compound & case & functional & remark & Hf 4f7/2 core-level shift with respect to the substrate line [eV] \\
\hline
clean m-HfO$_2$(-111) & surface Hf atom (bonded to 5 O, and to O of the adsorbate; 1.0 Å below the adsorbate-free surface's top heavy atom) beside intact adsorbed acetone, coverage 0.76 × 10¹⁴ cm⁻² & HSE06 ΔSCF on r2SCAN+rVV10 geometries & its lab check passed, but had no case like this; a bond of the surface opens; less sure for a transition metal in a compound & -0.27 \\